DFT results

| formula | space group | system | theory | remark | surface energy per unit area [J m-2] | observed |
|---|---|---|---|---|---|---|
| γ-cuprous iodide(110) surface | F4̄3m | slab thickness = 6.3 Å | r2SCAN | - | 0.10 | - |
| LaVN₂F₂(110) surface | Imma | slab thickness = 5.3 Å | PW91 | - | 0.60 | - |
| copper(111) surface | - | slab thickness = 8.4 Å | PBE | - | 1.33 | Cu (Fm-3m): mean surface energy = 1.725 J/m² |
| indium(III) nitride(112̄0) surface | - | slab thickness = 7.1 Å | LAK | doubtful: it includes the strain energy of another functional's geometry | 1.48 | - |
| CaCuP(112̄0) surface | P6₃/mmc | slab thickness = 8.1 Å | PBE | - | 1.05 | - |
| C49 titanium disilicide(001) surface | - | slab thickness = 3.6 Å | PBEsol | doubtful: it includes the strain energy of another functional's geometry | 1.94 | - |
| rutile titania(100) surface | P4₂/mnm | slab thickness = 11.5 Å | PBEsol | - | 0.87 | TiO2 (rutile, P42/mnm): mean surface energy = 2.2 J/m² (surface enthalpy) |
| AgCuAl(100) surface | Imm2 | slab thickness = 4.5 Å | r2SCAN | - | 1.42 | - |